Compound & Symmetry & System & Functional & Remark & Result \\
\hline
amorphous In-Zn oxide (In:Zn = 1:2) & - & H atom (neighbours Zn at 1.68 Å (which has 3 O), In at 1.87 Å (4 O), Zn at 1.97 Å (4 O); nearest O at 2.46 and 2.52 Å) at an O vacancy holding one H (charge +1; as H on metal; the missing O was bonded to 1 In and 3 Zn; nearest metals Zn at 1.7 Å, In at 1.9 Å, Zn at 2.2 Å, Zn at 2.7 Å and In at 3.3 Å) & LAK on r2SCAN geometries & such values missed their lab check, which had only other elements; a learned potential made the glass; the sign means little, as η is near 1 & quadrupole coupling C_Q of ²H 0.051 MHz; field-gradient asymmetry η 0.96 \\
4H-CSi & - & pair made of vanadium incorporated on the silicon sublattice and a carbon-on-silicon antisite, 4H polytype, charge -1, C1 symmetry, local vibrational mode: the 2nd highest of 5 found about its light atoms, mostly of atoms other than the defect's C, in a phonon gap & r2SCAN & its lab check passed, but had no case like this; the defect has a further local mode, which wasn't calculated & harmonic wavenumber 706 cm-1; harmonic wavenumber (96-site cell, one k-point) 704 cm-1; harmonic wavenumber (¹³C in place of ¹²C at the defect's C) 704 cm-1 \\
Si-terminated bare CoSi$_2$(111) surface (outermost trilayer Si-Co-Si) & - & surface Co atom (bonded to 7 Si, and to Ni of the adsorbate; 0.5 Å below the adsorbate-free surface's top heavy atom) beside intact adsorbed NiCp2, 0.91 nm⁻² coverage & PBEsol ΔSCF on r2SCAN+rVV10 geometries & its lab check passed, but had no case like this; partly dissociated, with a bond stretched by over 18% & core-level Co 2p3/2 binding-energy shift (relative to the substrate's own line) -0.27 eV \\
Mg-doped InAlP$_2$ (P-4m2, 1.4×10²¹ cm⁻³, 12.5% of In sites substituted) & - & atomically ordered alloy, neutral dopants on a regular lattice, r2SCAN cell of the dopant-free crystal & r2SCAN & not checked against measurements & change from spin-orbit coupling in the Fermi level's depth in the band (undoped host with as many holes in rigid bands) 0.026 eV \\
gas-phase dissociation YCp2Br⁻ → YCpBr⁻ + Cp & - & - & ωB97M-V//ωB97X-D3(BJ) & not checked against measurements & dissociation energy at 0 K 4.25 eV \\
tetragonal NTi$_2$ & P4$_2$/mnm & $\mathrm{Zn_{i}}$ defect & PBEsol on r2SCAN geometries & not checked against measurements & solution energy (against bulk Zn) 3.81 eV \\
interstitial H in amorphous In-Hf oxide (In:Hf = 5:1) & - & - & DD-PBE0 & a learned potential made the glass; not checked against measurements & standard deviation over samples of the transition level (+1/-1, between each charge's most stable site, counting only the hydride at -1) 0.11 eV \\
GaN & - & $\mathrm{F_{i}}$-$\mathrm{Cd_{Ga}}$, charge -1, spin 1/2, about C1 symmetry, nucleus: N with 3 Ga at 1.88 to 2.02 Å and 1 Cd at 2.52 Å, with the most spin & DD-PBE0 on HSE06 geometries & - & isotropic ¹⁴N hyperfine coupling a 23.2 MHz; axial ¹⁴N hyperfine coupling b (A∥ = a + 2b) 34.4 MHz; quadrupole coupling eQVzz/h of ¹⁴N 4.48 MHz; net spin on the atom (in its Voronoi cell) 0.723 electrons \\
clean Y$_2$O$_3$(111) (bixbyite, space group Ia-3) & - & intact adsorbed HCOOH, 0.52 nm⁻² coverage & r2SCAN on r2SCAN+rVV10 geometries & at best metastable, as a reacted form is lower & shift of the vacuum level by the adsorbate (relative to the adsorbate-free surface) 0.18 eV \\
pristine Ru(0001) slab & - & band of the symmetric Ru-B stretch of B bonded to three Ru (one mode per cell) at the reacting site after the step BH3 → BH2* + H*, supercell cross-section 1.0 nm² & r2SCAN+rVV10 & such values missed their lab check in r2SCAN+rVV10; the product may have lower forms & harmonic wavenumber 550 cm-1; harmonic wavenumber with D in place of H 539 cm-1 \\
Si & - & $\mathrm{Co_{i}}$-$\mathrm{Zn_{Si}}$, overall spin moment 1 μB when the defect charge is 0, 2 μB when it is -1 & r2SCAN & the spin is unsure; this method missed its lab check & transition level above valence band (0/-1) 0.24 eV; transition level below conduction band (0/-1) 0.54 eV \\
2H-Se$_2$W & P6$_3$/mmc & $\mathrm{V_{Se}}$-$\mathrm{Cl_{Se}}$, 2H polytype, at the measured lattice, charge 0, C1 symmetry, atom: the defect's Cl, with 3 W as neighbours & r2SCAN & - & single-atom (Einstein) wavenumber (stiffest axis, with all other atoms held) 288 cm-1; single-atom (Einstein) wavenumber (middle axis, with all other atoms held) 280 cm-1; single-atom (Einstein) wavenumber (softest axis, with all other atoms held) 279 cm-1 \\
Mo3Al & Pm-3n & Ni on Mo's site, rich limits set by the pure elements or spontaneous vacancies, ignoring other compounds & PBEsol on r2SCAN geometries & not checked against measurements & solution energy (Mo-rich, Ni from bulk Ni) 1.15 eV; solution energy (Al-rich, Ni from bulk Ni) 0.83 eV \\
bare a-Al$_2$O$_3$ surface & - & one impact of a neutral 15 eV Ar atom, along the surface normal, aimed 0.1 Å off the outermost atom (O), line of flight 0.10 Å from O at the top and 1.49 Å from Al 0.5 Å down from the top, substrate at 0 K, depths positive below the host's highest atom, negative above & r2SCAN molecular dynamics & one trajectory, not a mean; a learned potential made the glass & distance from the projectile to its nearest atom (at 1.3 fs) 3.34 Å; distance from the projectile to its nearest atom (at 8.9 fs) 2.69 Å; distance from the projectile to its nearest atom (at 16.7 fs) 2.08 Å; distance from the projectile to its nearest atom (at 23.8 fs) 1.78 Å; distance from the projectile to its nearest atom (at 27.8 fs) 1.84 Å; distance from the projectile to its nearest atom (at 56.1 fs) 2.27 Å \\
beta-Ga2O3 & C2/m & Be on Ga's site next to Si on Ga's site, charge +1, spin 1/2, on the Ga site with 4 O at a mean 1.84 Å and the Ga site with 4 O at a mean 1.84 Å, about Cs symmetry, nucleus: Si with 4 O at 1.64 to 1.65 Å, part of the defect, 3.22 Å from the atom with the most spin & r2SCAN on HSE06 geometries & - & net spin on the atom (in its Voronoi cell) -0.001 electrons \\
monoclinic O$_2$Zr & - & $\mathrm{Si_{Zr}}$-$\mathrm{C_{O}}$, charge +1, spin 1/2, on the O site with 4 Zr at a mean 2.21 Å, about C1 symmetry, nucleus: Zr with 7 O at 2.02 to 2.31 Å, 3.21 Å from the atom with the most spin & PBEsol on HSE06 geometries & this charge is never the stable one & quadrupole coupling eQVzz/h of ⁹¹Zr -37.2 MHz; net spin on the atom (in its Voronoi cell) 0.012 electrons \\
cubic Al$_3$Sc & Pm$\bar{3}$m & Ta replacing Al at the coherent twin interface with (111) twin plane, reflection twin & PBEsol on rescaled r2SCAN geometries (VASP) & not checked against measurements & segregation energy (on the site nearest the fault plane, negative if bound) -0.024 eV; segregation energy (on the lowest site near the fault, negative if bound) -0.072 eV \\
ferroelectric orthorhombic HfO$_2$ & - & $\mathrm{Ta_{Hf}}$ defect, charge -1, spin 1, about C1 symmetry, nucleus: O with 3 Hf at 2.03 to 2.14 Å, 3.54 Å from the atom with the most spin & DD-PBE0 on HSE06 geometries & the electron may be partly the host's own & isotropic ¹⁷O hyperfine coupling a -5.13 MHz; axial ¹⁷O hyperfine coupling b (A∥ = a + 2b) -0.98 MHz; quadrupole coupling eQVzz/h of ¹⁷O 1.65 MHz; net spin on the atom (in its Voronoi cell) 0.024 electrons \\
Hf$_{0.5}$Zr$_{0.5}$O$_2$ (polar orthorhombic Pca2₁) doped with Sc on 12.5% of the cation sublattice and charge-balanced by vacancies on 3.12% of O sites & - & (001)-oriented film at +2% epitaxial strain, biaxial, one Hf$_{14}$Zr$_{14}$Sc$_4$O$_{62}$ special quasirandom structure, uniform switching through the t-phase & HSE06 on r2SCAN+rVV10 geometries & the tetragonal structure is distorted & computed band gap (at the transition state) 5.45 eV \\
AlH(CH$_3$)$_2$(ads) on (Al,Ir)-terminated IrAl(110) with PF$_3$(ads) already present at 2.9 nm⁻² & - & cell cross-section 1.02 nm^2 & rev-vdW-DF2 & this method missed its lab check on clean surfaces; a bond is so stretched that an adsorbate may be little more than its pieces; it may split as it lands & change in adsorption energy from the clean surface (positive if weaker) 0.20 eV \\
amorphous In-Ga-Zn oxide (In:Ga:Zn = 1:3:2) & - & In atom (bonded to 5 O at 2.04 to 2.24 Å), defect-free, quenched sample 8 & r2SCAN & such values missed their lab check, which had only other elements; a learned potential made the glass & quadrupole coupling C_Q of ¹¹⁵In 256 MHz; field-gradient asymmetry η 0.79 \\
interstitial Rh in amorphous Zn$_2$SiO$_4$ & - & 0 charge state, average over supercells & DD-PBE0 on r2SCAN geometries & not checked against measurements; a learned potential made the glass; a lower path may be missing; the glass settles at the lowest site, which raises the barrier & barrier to migrate 10 Å from its lowest site 2.17 eV \\
a-In-Ga-O (cation ratio In:Ga = 2:1) & - & O atom (bonded to 4 In; to 4 In and 1 Ga without the defect; 3.59 Å from the defect) at interstitial H (charge +1; as a hydroxyl; nearest metals In at 2.5 Å, In at 2.5 Å, In at 2.6 Å, In at 2.9 Å and Ga at 3.0 Å) & HSE06 on r2SCAN geometries & such values missed their lab check; a learned potential made the glass; the sign means little, as η is near 1 & quadrupole coupling C_Q of ¹⁷O 1.77 MHz \\
hydrolytic cleavage of the silicon–carbon bond of the low-k organosilicate model compound Si(OH)$_3$-CH$_3$ by H$_3$O⁺ in aqueous acid & - & dissociative route in 1 M etchant with 6 extra explicit solvent waters & PBE0-D3(BJ)/SMD//B3LYP-D4 & this method missed its lab check; probably too high, as the hydronium must stay beside the bond & Gibbs energy of the reactant complex relative to the separated reactants (25 °C) 15.5 kJ/mol; Gibbs energy of the first transition state relative to the separated reactants (Si-C breaks and H transfer, 25 °C) 166.0 kJ/mol; Gibbs energy of the first intermediate relative to the separated reactants (with the bond broken and nothing in its place, 25 °C) 137.5 kJ/mol; Gibbs energy of the second transition state relative to the separated reactants (H transfer, 25 °C) 136.6 kJ/mol; Gibbs energy of the second intermediate relative to the separated reactants (with the bond broken and nothing in its place, 25 °C) 123.2 kJ/mol; Gibbs energy of the product complex relative to the separated reactants (25 °C) -59.5 kJ/mol \\